DFT results

Calculations on the neutral V_Be defect in intermetallic Pd2Be (space group I4/mmm, tetragonal) with r2SCAN with the RPA's correction yield an energy of a vacancy of the least electronegative element with the RPA's correction of 2.16 eV.